Computed values

| Compound | Symmetry | System | Method | Result |
|---|---|---|---|---|
| FeOF | Pmn2₁ | - | PBE | V/N 11.7 Å³/atom |
| MgNb₃O₆ | C2/m | - | r2SCAN | crystallographic density D_x 5.69 g/cc; energy above the convex hull of competing phases 49 meV per atom; cohesive energy of the solid 6.51 eV per atom; total density of states (TDOS) at E_F 0.21 per eV per atom |
| LiMgVF₇ | P1 | element: Li | r2SCAN+U | energy relative to competing phases after complete removal of lithium 62 meV per atom |
| CsNi3Sn5 | R-3m | - | r2SCAN | heat of formation -0.14 eV per atom |
| Pb₂FeWO₆ | Fm3̄m | - | r2SCAN | total magnetic moment per atom 0.40 Bohr magnetons per atom |
| Ca₃BeSiN₄ | C2 | - | r2SCAN | total magnetic moment per atom 0.00 Bohr magnetons per atom |
| RaCeO₃ | Imma | - | r2SCAN | total magnetic moment per atom 0.00 Bohr magnetons per atom |
| C15 GdIr₂ | - | - | r2SCAN | bulk elastic modulus 209 GPa |